Simulation summary

compound  symmetry  theory  density [g/cc]  formation energy with respect to competing phases [meV atom⁻¹]  cohesion energy [eV/atom]
tetragonal Mn2FeS3  I-4m2  r2SCAN  3.54  23  4.24